Calculated properties

Within HSE06 hybrid DFT, HgMg3S2Te2 [#156] is found to have a theoretical energy gap of 1.3 eV.